Computed values

When hexagonal NaHg2 (P6/mmm, No. 191) is calculated with PBE (remark: without LO-TO splitting), the highest optical phonon frequency at Γ is 108 1/cm.

When CdI2-type SnSe2 is calculated with optB88-vdW (remark: without LO-TO splitting), the highest optical phonon frequency at Γ is 226 1/cm.

When rhombohedral Na2HCl (R-3m, No. 166) ((10-10) biaxial strain, ε = +1%) is calculated with PBE (remark: without LO-TO splitting), the highest optical phonon frequency at Γ is 644 1/cm.

When CaMgNb2P4 (P4/mmm) is calculated with MACE-MPA-0 (machine-learned potential) (remark: without LO-TO splitting), the highest optical phonon frequency at Γ is 420 1/cm.

When cubic LiCaGa2 (F-43m, No. 216) is calculated with PET-MAD-S 1.6 (machine-learned potential) (remark: without LO-TO splitting), the highest optical phonon frequency at Γ is 292 1/cm.

When NaYSn2O6 (P4/mmm) is calculated with SevenNet-l3i5 (machine-learned potential) (remark: without LO-TO splitting), the highest optical phonon frequency at Γ is 731 1/cm.

When a two-dimensional (2D) nanosheet of GeSe (biaxial in-plane strain ε = -1.5%) is calculated with RPBE (remark: doubtful: it relaxed to a cell whose proportions differ from the given one's by over 8%; without LO-TO splitting), the highest optical phonon frequency at Γ is 229 1/cm.

We ran MACE-MPA-0+D3(BJ) (machine-learned potential) on trigonal HfSSe (P3m1, No. 156) (-4.5% axial strain along [0001] at fixed cross-section) (remark: without LO-TO splitting) and found that its highest optical phonon frequency at Γ is 315 1/cm.